Calculated properties

LaFeIrGa2 (space group I-4m2) by GGA-PBEsol → magnetic moment 0.37 μ_B/atom